Calculated properties

[r2SCAN on r2SCAN+rVV10 geometries] pristine Ru(0001), C atom (bonded to H and 2 C, and to Ru of the surface) of intact adsorbed (benzene)(1,3-cyclohexadiene)ruthenium, θ = 0.99 nm⁻² (remark: partly dissociated, with a bond stretched by over 18%; at best metastable, as a reacted form is lower): Bader atomic charge q(C) in the electronic ground state = -0.10 e, Bader charge of C with the core hole (hole charge included) = -1.12 e, gain in QTAIM electron population of the adsorbate due to the core hole (exaggerates the charge transfer) = 0.90
[r2SCAN on r2SCAN+rVV10 geometries] amorphous SiO₂ surface at a coverage of 4.1 OH per nm², C atom (in C2H7NSi; bonded to 3 H and N; one of 2 alike) of the adsorbed product of the step O-H* + O-SiH(NMe2)2* → (O)2SiH(NMe2)* + HNMe2 (earlier: SiH(NMe2)3 binds at O-H and loses NMe2 as HNMe2), θ = 0.69 nm⁻² (remark: one small patch, and a learned potential made the glass; the surface is metastable, as it has a lower form; the product may have lower forms): Bader atomic charge q(C) in the electronic ground state = 0.39 e, Bader charge of C with the core hole (hole charge included) = -0.75 e, gain in QTAIM electron population of the adsorbate due to the core hole (exaggerates the charge transfer) = 0.08, initial-state ΔBE(C 1s) range across like atoms (max − min) = 0.07 eV